TiAlN2 [I41/amd], interstitial Os, an ordered alloy by optB86b-vdW on r2SCAN geometries (remark: not checked against measurements) => solution energy (against bulk Os) 10.18 eV
gaseous VO(OiPr)2, name: diisopropoxooxovanadium by G0W0@ωB97X-D3(BJ)//ωB97X-D3(BJ) (remark: not checked against measurements) => binding energy of occupied level 13 (counted from the highest, with levels of like energy grouped) 13.9 eV, binding energy of occupied level 14 (counted from the highest, with levels of like energy grouped) 14.0 eV, binding energy of occupied level 15 (counted from the highest, with levels of like energy grouped) 15.0 eV, binding energy of occupied level 16 (counted from the highest, with levels of like energy grouped) 15.7 eV, binding energy of occupied level 17 (counted from the highest, with levels of like energy grouped) 15.7 eV, binding energy of occupied level 18 (counted from the highest, with levels of like energy grouped) 16.4 eV
amorphous multicomponent oxide with In, Ga and Zn cations in a mole ratio of 2:1:2, In atom (with a share of the trapped electrons; neighbours O at 2.23, 2.25, 2.25, 2.27 and 2.35 Å; nearest metal Zn at 2.96 Å; 1.68 Å from the defect) at an O vacancy (charge 0; the missing O was bonded to 2 In and 1 Zn; nearest metals In at 1.7 Å, In at 1.9 Å, Zn at 2.0 Å, Zn at 2.9 Å and Ga at 3.6 Å) by r2SCAN (remark: such values missed their lab check, which had only other elements; a learned potential made the glass) => quadrupole coupling C_Q of ¹¹⁵In -111 MHz, field-gradient asymmetry η 0.59
HfZrO4 [Pc], Si on Hf's site next to a vacancy of O, on the O site with 2 Hf + 1 Zr neighbours at a mean 2.11 Å, net spin 0 μB at charge 0 and 1 μB at charge -1, in a metastable form at charge -1 by r2SCAN (remark: it has rearranged away from the named sites; from an extrapolated curve; such values missed their lab check) => relaxation energy (charge -1, from the geometry of charge 0) 0.73 eV, Huang Rhys factor (charge -1, from the geometry of charge 0) 18
rearranged form of amorphous HfO2 with F, then modified (added HF: 5.0 per nm²), recoil ejection of HF from the surface, kick along the outward normal to the group HF as a whole, which has 1 F-Hf bond to the surface and whose F lies 2.49 Å below the highest atom, 1.19 nm² cell at 0 K by r2SCAN molecular dynamics (remark: not checked against measurements; may be off, as the trajectory didn't conserve energy well; a learned potential made the glass) => outward kinetic energy left to the HF once it has escaped (estimated after a recoil of 1.587 eV) 0.03 eV
amorphous InGaZnO4 with a surface OH density of 6.9 nm⁻², band of the O-H stretch of hydrogen-bonded OH bonded to two Zn (one mode per cell) at the reacting site before the step O-AlCl2* + H2O → O-AlCl(OH)* + HCl (earlier: AlCl3 monomer binds at O-H and loses Cl as HCl), 1.2 nm² cell by rev-vdW-DF2 (remark: one small patch, and a learned potential made the glass) => mean length of the stretching bonds 0.985 Å
otherwise clean InP(110), reaction SH* → S* + H* (decomposition of an adsorbed fragment; the group's H moves to a surface P atom that is three or more bonds from its site, and its S atom bonds to a surface In atom that is two bonds from its site) at two bonded surface atoms (In-SH and P-H), 1.47 nm² cell by transition-state theory on ωB97M-V//r2SCAN+rVV10 (remark: r2SCAN+rVV10 missed its lab check on barriers) => log10 of the rate constant of crossing the barrier in s⁻¹ (from the start of the path, 400 °C) 5.2, log10 of the rate constant of crossing the barrier in s⁻¹ (from the start of the path, 550 °C) 6.4, log10 of the rate constant of crossing the barrier in s⁻¹ (from the start of the path, 700 °C) 7.2
interstitial N2 in amorphous In-Ga-O (In:Ga = 1:5), mean over sites beside voids by HISS + transition-state theory with r2SCAN prefactors (remark: a learned potential made the glass; not checked against measurements; a lower hop is often missed; one hop doesn't show how mobile it is) => log10 of the lowest-barrier hop's rate per second (charge 0, N2 moves to another place, at 100 °C) -15.8, log10 of the lowest-barrier hop's rate per second (charge 0, N2 moves to another place, at 250 °C) -7.8, log10 of the lowest-barrier hop's rate per second (charge 0, N2 moves to another place, at 400 °C) -3.3